Compound	Space group	Case	Method	Volume [Å3/atom]
germanium diarsenide (GeAs2)	P-421m, No. 113	no spin	r²SCAN+rVV10	24
Ta3O4N	P21/m, No. 11	-	r2SCAN meta-GGA	12